TlAuO2 in Imma, No. 74 by r2SCAN with spin-orbit coupling -> E_inv (r2SCAN, negative for inverted bands) 0.83 eV
SrMg2Si2(112) surface in I4/mmm, No. 139 by r2SCAN meta-GGA -> vacuum work function 3.79 eV
TlCu3In6SiTe13 in P1, No. 1 by r2SCAN+rVV10 -> phonon thermal conductivity κph in the direction where it is highest, from the Boltzmann equation with r2SCAN at 300 K 0.85 W m-1 K-1
Y2S3 in Pnma, No. 62 by r2SCAN meta-GGA -> K0 83 GPa
CoMn5N4 in P4/mmm, No. 123 by Meep, on r2SCAN -> ER of the wire-grid polarizer (WGP) at 193 nm 20.0 dB, transmission of the wire grid at 193 nm 27 %
LaScSe3 in Pnma, No. 62, temperature: 300 by Boltzmann equation in r2SCAN -> directionally averaged lattice contribution to the thermal conductivity at 300 K (DFT, r2SCAN) 1.58 W m-1 K-1, κ_lat along the lowest-conductivity axis (T = 300 K, BTE, r²SCAN) 1.36 W m-1 K-1, ratio of largest to smallest principal lattice thermal conductivity at 300 K from the phonon Boltzmann equation at the r²SCAN level 1.37, r2SCAN average phonon linewidth-to-frequency ratio at 300 K 2.0 %, off-diagonal share of the lattice thermal conductivity at 300 K from r2SCAN Boltzmann transport 14.47 %
YMgAl in P63/mmc, (11-28) surface by GGA-PBEsol -> vacuum work function 3.57 eV
MgNi in Fd-3m by a learned potential, Reuss's bound at 300 K, on a structure that the potential relaxed and DFT didn't -> KR (300 K, MLIP) 76.8 GPa
Ni4(AsO4)(PO4)F2 in P2_1/c, No. 14 by r2SCAN+U -> formation enthalpy -1.80 eV/atom
Ca4MgAl10C10 in P3m1, No. 156 by r2SCAN meta-GGA -> formation enthalpy -0.25 eV/atom
Si13As9 in P2/m, No. 10 by HSE06 hybrid DFT -> calculated electronic band gap 1.06 eV
CuAu-ordered Ga0.5Al0.5As, temperature: 300 by Boltzmann equation in r2SCAN -> directionally averaged lattice contribution to the thermal conductivity at 300 K (DFT, r2SCAN) 43.4 W m-1 K-1, κ_lat along the lowest-conductivity axis (T = 300 K, BTE, r²SCAN) 38.94 W m-1 K-1, ratio of largest to smallest principal lattice thermal conductivity at 300 K from the phonon Boltzmann equation at the r²SCAN level 1.17, r2SCAN BTE mode-averaged phonon linewidth normalized by frequency at 300 K 0.33 %, off-diagonal share of the lattice thermal conductivity at 300 K from r2SCAN Boltzmann transport 0.06 %; vs experiment: Ga0.5Al0.5As (alloy, F-43m): thermal conductivity 11 W/(m K) (alloy)
ZrSnO4 in Pc, No. 7 by HSE06 hybrid DFT -> calculated min. direct gap 4.89 eV
TlPbCuSiO4 in P21 by r2SCAN+U -> G 13 GPa, elastic modulus (E) 33 GPa
ordered Mg0.75Zn0.25S in P-43m, No. 215 by DD-r2SCANH with spin-orbit coupling -> calculated electronic band gap 5.06 eV
LaHfZr4GeNbO16 in P21 by r2SCAN meta-GGA -> G 59 GPa, elastic modulus (E) 161 GPa
Y4Sb3O12(AsO4) in C2, No. 5, (010) surface by r2SCAN meta-GGA -> surface energy 1.03 J/m^2
cubic HfMo2O8 in P2_13, No. 198 by TASK -> calculated Eg^dir − Eg (TASK) 0.08 eV
ScGeSe3 in P-31m, No. 162 by HSE06 hybrid DFT -> calculated min. direct gap 1.68 eV
Ge2Sb2TeSe4 in P-3m1 by HSE06+D3 -> average volume per atom 24.4 Å³/atom
ordered Ga0.25Al0.75As in P-43m, No. 215 by HSE06 hybrid DFT -> calculated electronic band gap 1.90 eV; vs experiment: Ga0.25Al0.75As (alloy, F-43m): band gap 2.0 eV (300 K, indirect, Schottky barrier photoresponse)
ZnBe2Te3 in Imm2 by r2SCAN meta-GGA -> calculated density 5.27 g cm⁻³, E_compound − E_competing phases 11 meV per atom, E_coh 3.14 eV/atom
Fe3CoNi4 in P4/mmm, No. 123 by r2SCAN meta-GGA -> net spin moment 1.65 Bohr magnetons per atom
CuAs2Te2 in R-3m, No. 166 by rev-vdW-DF2 -> formation enthalpy 0.02 eV/atom
sulvanite-type Cu3TaTe4, temperature: 600, carriers: electrons, doping: 19 by r2SCAN's bands with HSE06's correction to the gap (with spin-orbit coupling) -> calculated Eg^SOC 1.68 eV
full-Heusler Fe2TaAl in Fm-3m, No. 225, temperature: 300, bands: hse06, carriers: electrons, doping: 19 by AMSET without the carriers' screening of phonons (r2SCAN's bands fitted to HSE06's, with spin-orbit coupling) -> S (AMSET, ne = 10¹⁹ cm⁻³, T = 300 K) -197 μV K⁻¹, AMSET power factor at 300 K and optimal electron doping 27.8 μW/(cm K²), maximum n-type power factor along the best axis at 300 K (AMSET) 27.8 μW/(cm K²), ratio of the maximum n-type power factor along the best axis to the worst-axis power factor at the same carrier concentration (AMSET, 300 K) 1.0, peak n-type ZT at 300 K with an assumed lattice thermal conductivity 0.61
CaLa2Si2S2 in R-3m, No. 166 by r2SCAN meta-GGA -> α²F-weighted log-average phonon energy from r2SCAN 23.1 meV, clean-limit London penetration depth (r2SCAN) 65 nm, intrinsic coherence length ξ0 from r²SCAN 551 nm, r2SCAN superconducting gap anisotropy on the Fermi surface 49 %, λ⟨ω²⟩ (r2SCAN) 451 meV²
testibiopalladite (PdSbTe) by r2SCAN+rVV10 -> electric field gradient Vzz at the Sb site 21.42 10²¹ V/m², Sb quadrupolar asymmetry parameter ηQ 0.00, highest nuclear quadrupole resonance frequency of ¹²¹Sb 84.4 MHz
Ho2BeAl2B7 in Amm2, No. 38 by r2SCAN meta-GGA -> intrinsic resistivity at 300 K 11.5 uOhm cm
Ba8In8O19 in Cm by r2SCAN meta-GGA -> K0 96 GPa
Hf(SeO3)2 in R-3, No. 148 by r2SCAN+rVV10 -> ω_max(Γ) without LO-TO splitting 941 cm⁻¹, position of the strongest Raman peak between 120 and 400 cm⁻¹ 311 cm⁻¹, absolute Raman efficiency of the dominant line in the 120–400 cm⁻¹ window 166.3 10⁻⁹ per cm and steradian, integrated intensity of the strongest Raman peak between 120 and 400 cm⁻¹ relative to the whole spectrum 17 %, Raman efficiency summed over all non-longitudinal modes between 120 and 400 cm⁻¹ 268.9 10⁻⁹ per cm and steradian
ordered Mg0.5Zn0.5S in P-4m2, No. 115 by HSE06 hybrid DFT -> calculated min. direct gap 3.76 eV, calculated density 2.99 g cm⁻³, E_compound − E_competing phases 18 meV per atom